DFT results

Task: estimate the DD-RSH-CAM result for a Cl-on-O substitution (Cl_O) in cubic O3SrTi (Pm-3m, #221).
Answer: shortest Cl–Ti separation, defect charge +1 2.32 Å and distance of the Cl atom from the lattice site, charge +1 0.26 Å

Q: What does HSE06 give for a Cl-on-O substitution (Cl_O) in tetragonal O3PbTi (P4mm, #99) (1b site, CN = 1 (Ti), d_avg = 1.76 Å)?
A: The shortest Cl–Ti separation, defect charge +1 is 2.40 Å, the distance of the Cl atom from the lattice site, charge +1 is 0.02 Å, the shortest Cl–Ti separation, defect charge 0 is 2.38 Å and the distance of the Cl atom from the lattice site, charge 0 is 0.04 Å.

Q: What does DD-RSH-CAM give for Cl in an interstitial position (Cl_i) in tetragonal perovskite BaO3Ti (remark: the perfect host is probably unstable at 0 K; the guest may have taken a host atom's site)?
A: The shortest Cl–Ti separation, defect charge +1 is 2.37 Å and the shortest Cl–Ti separation, defect charge -1 is 2.42 Å.